Calculated properties

We ran r²SCAN on the (102) surface of AgCuZnSnTe4 [I-4] and found that its γ_surf is 0.35 J/m2.

When the (11-1) surface of Ba8Sr7Bi8CdIn8O48 [P1, No. 1] is calculated with r²SCAN (remark: may be polar), the γ_surf is 1.18 J/m2.

We ran r²SCAN on the (101) surface of KAu3Sn3 [Pmmn] and found that its γ_surf is 0.49 J/m2.

When the (100) surface of BaCuSb2 [P4/nmm, No. 129] is calculated with r2SCAN+rVV10, the γ_surf is 0.65 J/m2.

We ran r2SCAN+rVV10 on the (10-1) surface of Na3LiGa4Se6 [C2/m, No. 12] and found that its γ_surf is 0.43 J/m2.

We ran r2SCAN+D4 on the (01-18) surface of BiAsSe3 [R3m, No. 160] and found that its γ_surf is 0.28 J/m2.

We ran r2SCAN+rVV10 on the (110) surface of KCdCl3 [Pnma, No. 62] and found that its γ_surf is 0.36 J/m2.

We ran r²SCAN on the (11-1) surface of Cd4GeS6 [Cc, No. 9] and found that its γ_surf is 0.41 J/m2.

We ran r²SCAN on the (111) surface of Mg6Cu16Si7-type Ta6Ni16Ge7 (spin-unpolarized) and found that its γ_surf is 2.12 J/m2.

When the (021) surface of Mg3RhIn [Cmcm] is calculated with r²SCAN, the γ_surf is 1.02 J/m2.

We ran r²SCAN on the (10-11) surface of TiReSi [P-62m, No. 189] and found that its γ_surf is 2.93 J/m2.

When the (011) surface of C6O3N6 [P21, No. 4] is calculated with r2SCAN+rVV10, the γ_surf is 0.14 J/m2.

When the (010) surface of ScIn2 [Cmmm, No. 65] is calculated with r2SCAN+rVV10, the γ_surf is 1.12 J/m2.

When the (0001) surface of W2Al [P-3m1] is calculated with r²SCAN, the γ_surf is 2.88 J/m2.

When the (114) surface of GaBF4 [I-42m, No. 121] is calculated with r²SCAN, the γ_surf is 0.11 J/m2.

We ran r²SCAN on the (310) surface of La3Co4Si4 [I-43m, No. 217] and found that its γ_surf is 1.54 J/m2.